DFT results

Ti3PtP2 (Pm) | r²SCAN+rVV10 | density: 7.08 g/cm³ | energy above competing phases: 76 meV/atom | cohesive energy: 5.82 eV/atom | states at Fermi level: 0.43 per eV per atom
Sc3Ti5Ni8 (Pm-3m) | r2SCAN | density: 6.16 g/cm³ | energy above competing phases: 78 meV/atom | cohesive energy: 4.90 eV/atom | states at Fermi level: 1.07 per eV per atom
Li6LaAs3 (Pnma) | r2SCAN | density: 3.69 g/cm³ | cohesive energy: 3.20 eV/atom
NiCu4P2 (Cmcm) | r²SCAN+rVV10 | density: 7.04 g/cm³ | energy above competing phases: 47 meV/atom | cohesive energy: 4.22 eV/atom | states at Fermi level: 0.41 per eV per atom
Ga3O4 (R-3m) | r2SCAN | density: 5.43 g/cm³ | energy above competing phases: 243 meV/atom | cohesive energy: 4.59 eV/atom | states at Fermi level: 0.12 per eV per atom
LaCoInO5 (P-1) | r²SCAN+U | density: 6.81 g/cm³ | energy above competing phases: 118 meV/atom
Fe3WO6 (Pa-3) | r²SCAN+U | density: 5.89 g/cm³ | energy above competing phases: 34 meV/atom
Ba7Ti6Si(BO3)14 (R-3c) | r²SCAN+rVV10 | density: 4.25 g/cm³ | cohesive energy: 6.75 eV/atom
Sb2SiTe5 (P-1) | r²SCAN+rVV10 | density: 5.84 g/cm³ | energy above competing phases: 16 meV/atom | cohesive energy: 2.98 eV/atom | states at Fermi level: 0.35 per eV per atom
V5Al2C3 (R-3m) | r2SCAN | density: 5.08 g/cm³ | energy above competing phases: 3 meV/atom | cohesive energy: 5.94 eV/atom | states at Fermi level: 0.50 per eV per atom
Y2VTe5 (P-1) | r²SCAN+rVV10 | density: 5.68 g/cm³ | energy above competing phases: 67 meV/atom | cohesive energy: 4.46 eV/atom | states at Fermi level: 0.18 per eV per atom
BaTi2Se5 (Cm) | r2SCAN | density: 5.17 g/cm³ | cohesive energy: 4.56 eV/atom | states at Fermi level: 0.036 per eV per atom